When In substituting for V (site 3 of 3) in V5S8 [C2/m] (1 in 10) is calculated with r2SCAN, the spin polarization near the Fermi level is 97.15 %, the cell spin magnetic moment is 16 Bohr magnetons and the maximum local spin moment is 1.912 Bohr magnetons.

When a neutral gold vacancy (12-fold site) in Al2Au3 [R-3m] (35 atoms per supercell) is calculated with r2SCAN, the DOS within ~0.4 eV of E_F is 0.300 states/eV per atom.

When an iron-on-tungsten substitution in Ni2MoW [P4/mmm] (1 out of 8) is calculated with PBEsol, the substitution energy is 0.1 eV.

We ran r2SCAN on InY2La [I-4m2] and found that its DOS within ~0.2 eV of E_F is 1.214 states/eV per atom and its mean Fermi speed is 2.553 10⁵ m/s.

When the (100) surface of CrAl4 [I4/m] (9.7 Å film) is calculated with PBEsol, the average nearest-neighbor distance is 2.625 Å, the slab thickness between the outermost nuclei is 9.324 Å and the separation of the closest pair of atoms is 2.577 Å.

We ran MACE-MPA-0 (machine-learned potential) on a germanium-on-silicon substitution (site 2 of 5) in SnSi5C6 [Cm] (1 out of 15) and found that its substitution energy is 1.1 eV.

When a neutral calcium vacancy in FeLaCa2O6 [R-3] (40 atoms per supercell) is calculated with r2SCAN (remark: not the ground state), the mean radial shift ⟨Δr⟩ of the defect's first neighbours (negative if inward) is 0.226 Å and the largest displacement of a host atom is 0.746 Å.

When the (11-20) surface of SrMg2Rh [R3m] (6.9 Å film) is calculated with r2SCAN+SOC (remark: doubtful: it includes the strain energy of another functional's geometry), the γ_surf is 0.8 J/m².

We ran r2SCAN on Pt2CoAl3 [P4/mmm] and found that its DOS within ~0.4 eV of E_F is 0.427 states/eV per atom.

We ran TM on a neutral Sr-on-Hf antisite in SrHfO3 [R-3c] (40-atom cell, from the pure elements) (remark: doubtful: it includes the strain energy of another functional's geometry) and found that its E_f is 9.2 eV.

When the NiRhMg2Sb2(0 1 0) surface [Ibam] (18.6 Å thick film) is calculated with PBEsol, the electron work function is 3.8 eV.

When the (110) surface of Cu2STe [I-42d] (7.7 Å film) is calculated with r2SCAN+D4, the DOS within ~0.2 eV of E_F is 0.500 states/eV per atom.